Calculated properties

- the reaction Rh(cod)(Cp)* + O* → Rh(cyclo[CCH2CH2CHCHCH2CH2CH])(Cp)* + OH* on Rh(211) precovered with 7.9 O per nm², 1.78 nm² cell, cod: 1,5-cyclooctadiene: r2SCAN+rVV10//rev-vdW-DF2 (remark: the same calculation in rev-vdW-DF2 missed its lab check on clean surfaces' barriers; the surface itself rearranges; the layer rearranges into a higher form than its reference, and a lower one may exist; an adsorbate's ring lies on the surface, and has nearly left its metal; the barrier may be too high, as the path starts above the reactants' lowest state; the slab's lower magnetic state isn't used) activation barrier from reactants adsorbed at infinite separation 1.65 eV